Computed values

[r²SCAN] rhombohedral Hf2ZrN2(01-15) surface [#166], Hf termination above N: Δz of surface Hf (positive away from the slab center) = -0.10 Å
[r²SCAN] D03 FeCo3(111) surface, Co termination above Co and Co: work function φ = 4.3 eV
[HSE] wurtzite GaN [P63mc], Sc on Ga's site next to interstitial Ga (remark: the host may rearrange around Sc_Ga–Ga_i(0); the host may rearrange around Sc_Ga–Ga_i(-1)): metastable (−1/0) thermodynamic transition level above the valence band edge = 2.79 eV, metastable (−1/0) thermodynamic transition level below the conduction band edge = 0.41 eV
[DD-RSH-CAM] rhombohedral Cd4TeSe3 [#160], tellurium-on-cadmium antisite defect (Te_Cd), Wyckoff site 3a, x = 0, y = 0, z = 0.49 (remark: further charges may be stable): (0/+1) thermodynamic transition level above the valence band edge = 0.32 eV, (0/+1) thermodynamic transition level below the conduction band edge = 0.99 eV
[r²SCAN] ThCr2Si2-type BaZn2P2(103) surface, Zn termination above P, from the bulk band edges: conduction band minimum below the vacuum level = 3.6 eV
[DD-RSH-CAM] Pb2B2O5 [P1], Cl on O's site, site 1a at 0.9 0.43 0.41 (remark: further charges may be stable): (−1/+1) thermodynamic transition level above the valence band edge = 4.04 eV, (−1/+1) thermodynamic transition level below the conduction band edge = 0.67 eV
[r2SCAN with HSE06 band edges] powellite (calcium molybdenum oxide), native calcium interstitial (Ca_i) (remark: further charges may be stable): (+1/+2) thermodynamic transition level above the valence band edge = 3.45 eV, (+1/+2) thermodynamic transition level below the conduction band edge = 1.43 eV, (0/+1) thermodynamic transition level above the valence band edge = 4.12 eV, (0/+1) thermodynamic transition level below the conduction band edge = 0.76 eV
[r2SCAN+U] Sr2Mn2SnO8 [C2/m], (110) surface, ending in O over O and Sr, from the bulk band edges: conduction band minimum below the vacuum level = 3.2 eV
[r²SCAN] triclinic AgPdF6(001) surface [#2], half a plane of Ag termination above 3 F: Δz of surface Ag (positive away from the slab center) = -1.21 Å
[r2SCAN with HSE06 band edges] Cu2CdSiS4 [Pmn21], Cu on Cd's site, in the growth that favours it most: defect formation energy E^f for a mid-gap Fermi level = -0.09 eV
[r²SCAN] Zr1.25Y3.75Si3 [#193], chemically disordered alloy: ΔH_mix = 64.4 meV/atom, solid-solution interaction parameter W = 0.550 eV per shared site, density = 4.76 g cm⁻³, unit-cell volume increase over the Vegard value = -0.6 %
[r2SCAN+rVV10 with HSE06 band edges] orthorhombic Ba5Se4S [#71], nitrogen substituting for sulfur (N_S): number of unpaired electrons in the +2 charge state = 1, number of unpaired electrons in the +1 charge state = 0.00, number of unpaired electrons in the 0 charge state = 1, number of unpaired electrons in the -1 charge state = 0.00